{"formula": "ordered Mg0.5Cd0.5S", "sg": "#122", "xc": "r2SCAN", "cell parameter a [Å]": 5.763, "lattice parameter c [Å]": 11.54, "theoretical density [g/cc]": 3.480, "mean nearest-neighbor separation [Å]": 2.473}
{"formula": "BiFTe", "sg": "#156", "case": "uniaxially strained by -0.8% along [11-20]", "xc": "HSE06+D3", "cell parameter a [Å]": 4.159, "lattice parameter c [Å]": 5.236, "theoretical density [g/cc]": 7.561, "mean nearest-neighbor separation [Å]": 2.678, "d_min(F–first shell) [Å]": 2.526, "maximum distance from F to its first-shell neighbors [Å]": 2.540}
{"formula": "Cu3Pt4", "sg": "#146", "xc": "r2SCAN", "cell parameter a [Å]": 7.132, "lattice parameter c [Å]": 6.597, "theoretical density [g/cc]": 16.64, "mean nearest-neighbor separation [Å]": 2.664}
{"formula": "IrRhPt10", "sg": "C2/m", "case": "+4.5% biaxial strain in the (001) plane", "xc": "r2SCAN", "cell parameter a [Å]": 8.177, "length of lattice vector b [Å]": 8.179, "lattice parameter c [Å]": 5.906, "theoretical density [g/cc]": 20.12, "mean nearest-neighbor separation [Å]": 2.739, "d_min(Ir–first shell) [Å]": 2.730}